Simulation summary

thallium tin fluoride Tl2SnF6 (P-3m1, #164)
functional: r2SCAN+rVV10
net magnetization: 0.00 μ_B/atom

Li-Sc-Al compound LiSc2Al (Fm-3m, #225)
functional: anisotropic Eliashberg theory in r2SCAN
anisotropic Eliashberg T_c (r2SCAN): 0.0 K

nickel indium antimonide Ni2InSb (Pmma, #51)
functional: r2SCAN
cell volume per atom: 17.1 Å^3/atom

lanthanum magnesium zirconium oxide La2MgZrO6 (P21/m, #11)
functional: r2SCAN
static dielectric constant ε_0: 27.8

strontium tantalum nitride SrTaN2 (R-3m, #166)
functional: a learned potential, quasi-harmonic to first order, on a structure that the potential relaxed and DFT didn't
α_c (300 K, MLIP): 7.5 ×10⁻⁶ K⁻¹

BaCdTlH (P4/nmm)
functional: PBEsol, harmonic
softest optical mode frequency at q = 0 in GGA-PBEsol (negative if unstable): 27 cm-1
ω_max(Γ) (PBEsol, no NAC): 710 cm-1
PBEsol-calculated frequency of the lowest-lying cell-doubling phonon (negative for an unstable mode): -14 cm-1
GGA-PBEsol frequency of the leading phonon instability (negative, 0 if absent): -14 cm-1
maximum lattice vibrational frequency at the PBEsol level: 751 cm-1

Lu5Ir3 (P63/mcm)
functional: r2SCAN+rVV10
net magnetization: 0.00 μ_B/atom

MgGe2Se2 (P-3m1, #164)
functional: r2SCAN+rVV10
calculated density: 4.63 g cm⁻³
formation energy ΔE_cp relative to the most competing phases: 13 meV/atom
energy of cohesion: 3.75 eV per atom

potassium thallium chloride KTlCl2 (Fm-3m, #225)
functional: r2SCAN
net magnetization: 0.00 μ_B/atom

AlHS2 (Cc, #9)
functional: r2SCAN
cell volume per atom: 19.4 Å^3/atom

barium calcium bismuth phosphide Ba2CaBiP (P-6m2, #187)
functional: r2SCAN
net magnetization: 0.00 μ_B/atom

niobium palladium silicide NbPdSi (Pnma, #62)
functional: r2SCAN+rVV10
ΔH_f: -0.73 eV per atom